First-principles data

Zr3SeTe5 (space group P3m1), +1.6% biaxial strain in the (0001) plane; rVV10; lowest optical phonon at the zone centre (negative if imaginary): 20.40 cm⁻¹